{"compound": "Ca3ZnGe5O14", "space_group": "P321", "method": "r2SCAN", "static ε_r": 18.4}
{"compound": "MnSnS4", "space_group": "P2/m", "method": "r2SCAN+rVV10 and HSE06", "static ε_r": 16.3}
{"compound": "SbP3O9", "space_group": "Cc", "method": "r2SCAN", "static ε_r": 8.8}
{"compound": "ErZnAsO", "space_group": "P4/nmm", "method": "r2SCAN", "static ε_r": 25.7}
{"compound": "Na2Co(HPO3)2", "space_group": "P212121", "method": "r2SCAN+U and HSE06", "static ε_r": 7.0}
{"compound": "CaSiTeO6", "space_group": "P312", "method": "r2SCAN", "static ε_r": 8.9}
{"compound": "CsNb(PO4)2", "space_group": "C2/m", "method": "r2SCAN", "static ε_r": 9.9}
{"compound": "Sr4BiO7", "space_group": "P21", "method": "r2SCAN and HSE06", "static ε_r": 14.5}
{"compound": "ordered CdSe0.5S0.5", "space_group": "I-42d", "method": "r2SCAN and r2SCAN+rVV10", "static ε_r": 9.4}
{"compound": "wolframite-type indium vanadate", "method": "r2SCAN", "static ε_r": 29.7}
{"compound": "GaRhF6", "space_group": "R-3", "method": "r2SCAN", "static ε_r": 5.5}
{"compound": "BaMgO2", "space_group": "Cmcm", "method": "r2SCAN", "static ε_r": 16.0}
{"compound": "ordered Mg0.5Cd0.5Te0.25Se0.75", "space_group": "C2", "method": "r2SCAN and r2SCAN+rVV10", "static ε_r": 8.3}
{"compound": "Zn3MnFe8O16", "space_group": "P-4m2", "method": "r2SCAN+U and HSE06", "static ε_r": 15.5}
{"compound": "wurtzite-derived Zn2PN3", "method": "r2SCAN", "static ε_r": 10.5}
{"compound": "SrCrF5", "space_group": "C2/c", "method": "r2SCAN+U and HSE06", "static ε_r": 5.3}